amorphous SiO2 with 4.1 OH per nm², phenol adsorbed, 1.45 nm² cell
functional: transition-state theory on optB88-vdW//r²SCAN+rVV10
remark: not checked against measurements; one patch of a glass that a learned potential made; the reference surface relaxed to a lower form; the slab has a lower form
Arrhenius activation energy of molecular desorption (250 °C): 1.21 eV
log10 of the rate constant of molecular desorption in s⁻¹ (150 °C): 3.7
log10 of the rate constant of molecular desorption in s⁻¹ (250 °C): 6.5
log10 of the rate constant of molecular desorption in s⁻¹ (350 °C): 8.3
log10 of the rate constant of molecular desorption in s⁻¹ (450 °C): 9.6

amorphous Al₂O₃ with 7.2 OH/nm², methoxo(methyl)bis(methylcyclopentadienyl)hafnium adsorbed, A = 2.22 nm² per cell
functional: transition-state theory on rev-vdW-DF2//r²SCAN+rVV10
remark: not checked against measurements; includes a rearrangement of the surface; one patch of a glass that a learned potential made; the slab has a lower form
Arrhenius activation energy of molecular desorption (250 °C): 1.02 eV
log10 of the rate constant of molecular desorption in s⁻¹ (150 °C): 10.5
log10 of the rate constant of molecular desorption in s⁻¹ (250 °C): 12.9

a-Si₃N₄ with 4.3 NH₂/nm² and 4.3 NH/nm², tricarbonyl(trimethylenemethane)ruthenium adsorbed on a full inhibitor layer of butylamine (bound by BuNH2 → C4H11N*; 1.7 per nm²), less one molecule per cell,, A = 1.16 nm² per cell
functional: transition-state theory on rev-vdW-DF2//r²SCAN+rVV10
remark: not checked against measurements; one patch of a glass that a learned potential made; the slab has a lower form; with estimated vibrations
Arrhenius activation energy of molecular desorption (250 °C): 0.52 eV
log10 of the rate constant of molecular desorption in s⁻¹ (150 °C): 11.4
log10 of the rate constant of molecular desorption in s⁻¹ (250 °C): 12.6

bare (110) face of tungsten, trimethoxy(phenyl)silane adsorbed, A = 1.13 nm² per cell
functional: transition-state theory on r²SCAN+rVV10
remark: crowded by its periodic images
Arrhenius activation energy of molecular desorption (250 °C): 4.75 eV
log10 of the prefactor of molecular desorption in s⁻¹ (250 °C): 21.9
log10 of the rate constant of molecular desorption in s⁻¹ (150 °C): -34.7
log10 of the rate constant of molecular desorption in s⁻¹ (250 °C): -23.9
log10 of the rate constant of molecular desorption in s⁻¹ (350 °C): -16.6
log10 of the rate constant of molecular desorption in s⁻¹ (450 °C): -11.3

bare (111) face of copper, FC6H4NH2 adsorbed, A = 0.88 nm² per cell
functional: transition-state theory on optB88-vdW//r²SCAN+rVV10
remark: not checked against measurements
Arrhenius activation energy of molecular desorption (250 °C): 0.88 eV
log10 of the rate constant of molecular desorption in s⁻¹ (150 °C): 6.9
log10 of the rate constant of molecular desorption in s⁻¹ (250 °C): 8.9
log10 of the rate constant of molecular desorption in s⁻¹ (350 °C): 10.3
log10 of the rate constant of molecular desorption in s⁻¹ (450 °C): 11.2

hydroxylated ZrO₂(-111) in the monoclinic phase, with 4.5 bridging OH/nm², MoCl5 adsorbed on a full inhibitor layer of aniline (bound by aniline + OH* → C6H6N* + H2O; 2.3 per nm²), A = 1.33 nm² per cell
functional: transition-state theory on HSE06-D3(BJ)//r²SCAN+rVV10
remark: not checked against measurements; with estimated vibrations
Arrhenius activation energy of molecular desorption (400 °C): 2.59 eV
log10 of the rate constant of molecular desorption in s⁻¹ (250 °C): -7.8
log10 of the rate constant of molecular desorption in s⁻¹ (400 °C): -2.2
log10 of the rate constant of molecular desorption in s⁻¹ (550 °C): 1.3

bare (110) face of molybdenum, bis(ethylcyclopentadienyl)ruthenium adsorbed on a full inhibitor layer of acetylacetone (enol) (bound by Hacac → C5H7O2* + ½ H2; 3.3 per nm²), less one molecule per cell,, A = 1.54 nm² per cell
functional: transition-state theory on rev-vdW-DF2//r²SCAN+rVV10
remark: not checked against measurements; with estimated vibrations
Arrhenius activation energy of molecular desorption (250 °C): 0.61 eV
log10 of the rate constant of molecular desorption in s⁻¹ (150 °C): 10.9
log10 of the rate constant of molecular desorption in s⁻¹ (250 °C): 12.3

amorphous TiO2 with 4.1 OH per nm², tetrakis(dimethylamido)hafnium adsorbed on a full inhibitor layer of bis(dimethylamino)dimethylsilane (bound by SiMe2(NMe2)2 + H* → SiC4H12N* + C2H7N; 2.0 per nm²), 1.46 nm² cell
functional: transition-state theory on rev-vdW-DF2//r²SCAN+rVV10
remark: not checked against measurements; one patch of a glass that a learned potential made; with estimated vibrations
Arrhenius activation energy of molecular desorption (250 °C): 0.64 eV
log10 of the rate constant of molecular desorption in s⁻¹ (150 °C): 11.4
log10 of the rate constant of molecular desorption in s⁻¹ (250 °C): 12.9